CoNiInSb in Pmma, orthorhombic, ε_biax = -3% in the (100) plane | MACE-MPA-0 (machine-learned potential) | strain energy per atom: 14.08 meV per atom | mean in-plane stress σ∥ (positive = tensile): -4.168 GPa
Ga5Al3As8 in R3m, +0.5% uniaxial strain along [11-20] | GGA-PBEsol | calculated minimum direct band gap: 0.665 eV
Cu2HgSiS4 in I-42m, tetragonal, P = 4 GPa | PET-MAD-S 1.6+D3(BJ) (machine-learned potential) | V/N: 18.0 Å^3/atom
Ca3La6BC2Pb3 in C2/m, monoclinic | MACE-MPA-0 (machine-learned potential) | Voigt–Reuss–Hill shear modulus: 32.25 GPa | Hill Young's modulus EH: 81.27 GPa | ν (Hill average): 0.260 | longitudinal wave speed cL in a polycrystal: 3.955 km/s | aggregate shear-wave velocity VS: 2.253 km/s | Debye temperature ΘD from the average sound velocity: 245.3 K
Al8PAs3Sb4 in C2, monoclinic, -0.75% [010] uniaxial strain | GGA-PBEsol | V/N: 25.5 Å^3/atom
C8H6O4S2W in P-1 | r2SCAN+rVV10 | orientationally averaged effective hole mass (harmonic average): 3.724 mₑ
CaCu4In2Sn in R-3m, rhombohedral | r2SCAN meta-GGA | density of states N(E) averaged over approximately EF ± 0.2 eV: 0.367 states/eV per atom
Pd3Ni3Ag2AuSn6 in R3, -2% biaxial strain in the (10-10) plane | HSE06 hybrid DFT | calculated electronic band gap: 0.00 eV
YGaCu2O2Se2 in P4mm, tetragonal | r2SCAN meta-GGA | V/N: 15.6 Å^3/atom
Ir4HgGa3 in P4/mmm, tetragonal | SCAN (remark: doubtful: it includes the strain energy of another functional's geometry) | enthalpy of formation: -0.05 eV per atom
C15H26O3S in P1, triclinic, P = 1.5 GPa | sX-LDA | calculated electronic band gap: 5.54 eV
Sc3Au2Cu in P-3m1, trigonal | GGA-PBEsol | enthalpy of formation: -0.64 eV per atom